DFT results

With transition-state theory on ωB97M-V//r²SCAN+rVV10, we obtain for the reaction O-H* + Ru(dmbd)(CO)3 → O-Ru(CO)3(dmbd·H)* (Ru(dmbd)(CO)3 = tricarbonyl(2,3-dimethylbutadiene)ruthenium) at a full inhibitor layer of trimethoxy(propyl)silane (bound by Si(nPr)(OMe)3 + H* → SiC5H13O2* + CH4O; 2.8 per nm²) on amorphous SiO2 with 4.1 OH per nm² (1.45 nm² cell, gas at 10 Pa) (remark: not checked against measurements; from a constrained structure, not a true saddle; one patch of a glass that a learned potential made; the final products' energy is unknown; the slab has a lower form; with estimated vibrations) a log10 of the net rate per site in s⁻¹ at 150 °C, ignoring competing reactions of -59.3, a log10 of the net rate per site in s⁻¹ at 250 °C, ignoring competing reactions of -48.6 and a log10 of the net rate per site in s⁻¹ at 350 °C, ignoring competing reactions of -41.4.